DFT results

Q: What does PBE give for a neutral Ge-on-Si antisite (next to 2 Ge, 2 Si and 8 Ti) in ordered TiSi0.75Ge0.25 [P2/m] (cell size N_atoms = 32)?
A: The electronic density of states near the Fermi level (within about 0.4 eV) is 0.645 states/eV per atom.

Q: What does PBE give for W at the Mo position in a sheet of MoS2 (molybdenum(IV) sulfide) (site fraction 1/12)?
A: The EA is 4.3 eV.

Q: What does PBEsol give for a neutral P-on-As antisite (site 3 of 3) in Ga4Al2P3As3 [P3m1] (36 atoms per supercell, pure elements as reference)?
A: The formation energy is -0.2 eV.

Task: estimate the LDA result for AlInGa2P4 [I-42m] (remark: doubtful: it includes the strain energy of another functional's geometry).
Answer: formation energy referenced to the P-4m2 phases of InGaP2 and AlGaP2 -2.124 meV atom⁻¹

Q: What does PBEsol give for a (0001) slab of rhombohedral antimony (t_film = 7.4 Å)?
A: The average nearest-neighbor distance ⟨dNN⟩ is 2.922 Å, the slab thickness between the outermost nuclei is 5.222 Å and the shortest interatomic contact is 2.922 Å.

Q: What does PBEsol give for a (100) slab of NbNiAl2 intermetallic [I-4m2] (t_film = 5.7 Å)?
A: The electronic density of states near the Fermi level (within about 0.2 eV) is 0.744 states/eV per atom.

Q: What does MEAM (force field) give for a (010) slab of PdNi3 intermetallic [P2_1/m] (t_film = 7.2 Å)?
A: The E_surf is 1.8 J m⁻².

Task: estimate the PBEsol result for Fe2PtCo [Pmmm].
Answer: lattice parameter a 2.633 Å, b-axis length 3.525 Å, lattice parameter c 5.240 Å, ρ 12.49 g/cm³, average nearest-neighbor distance ⟨dNN⟩ 2.498 Å and shortest interatomic contact 2.435 Å

Task: estimate the HSE06+D3(BJ) result for a (110) slab of zinc blende indium(III) antimonide [F-43m] (t_film = 6.9 Å).
Answer: ionization potential (IP) 4.9 eV
Experiment gives the (110) surface of InSb (F-43m) an ionisation energy of 4.77 eV (single crystal, (110) face, photoelectric threshold).

Q: What does SCAN give for a (010) slab of yttrium indium nitride (YIn2N3) [Immm] (t_film = 9.6 Å) (remark: doubtful: it includes the strain energy of another functional's geometry)?
A: The E_surf is 0.9 J m⁻².

Q: What does PET-OMAD-S (machine-learned potential) give for a neutral Au-on-Ag antisite in AuAg [P-6m2] (36-atom cell, Ag-rich)?
A: The formation energy is 0.1 eV.

Task: estimate the HSE06@PBE result for a sheet of PbSnO2 [P4mm] (3 layers) (remark: doubtful).
Answer: ionization potential (IP) 6.0 eV

Q: What does PBEsol+D3(BJ) give for Ge [Ia-3]?
A: The theoretical bandgap energy is 0.0 eV.

Task: estimate the PBE result for Ge at the Si position in willemite-II silicon nitride (site fraction 1/12).
Answer: theoretical max. energy gap near EF 3.829 eV and theoretical energy gap between occupied and unoccupied states 3.829 eV
In experiments on undoped Si3N4 (amorphous), the band gap is 5.0 eV (298 K).

Task: estimate the MACE-MPA-0 (machine-learned potential) result for B2PN [Cm].
Answer: ΔEf -0.3 eV/atom

Task: estimate the LDA result for a (100) slab of sodium manganese phosphide (NaMnP) [P4/nmm] (t_film = 3.8 Å).
Answer: electronic density of states near the Fermi level (within about 0.2 eV) 0.636 states/eV per atom, degree of spin polarisation around EF -73.21 % and largest local spin magnetic moment μ_spin 2.650 μ_B